| crystal | symmetry | case | method | remark | result | experiment |
|---|---|---|---|---|---|---|
| Pd13In3 | Amm2 | - | optB88-vdW | - | DOS near E_F (about ±0.4 eV) 0.825 states/eV per atom | - |
| Na5CuO2S | P4/mmm | copper-site magnesium, 1 in 4 | r2SCAN | - | unit cell dimension a 4.514 Å; lattice parameter c 8.209 Å; doped-site bond distance d_avg, averaged over the 2 nearest neighbours 1.850 Å; volume change per atom 1.359 % | - |
| Al6PAs5 | C2 | - | MACE-MPA-0 (machine-learned potential) | - | formation energy per atom -0.51 eV atom⁻¹ | - |
| SiC | R3m | sheet, 2 layers | HISS | doubtful | IP 5.53 eV | SiC (phase not stated): ionisation energy = 6.5 eV (approximate value) |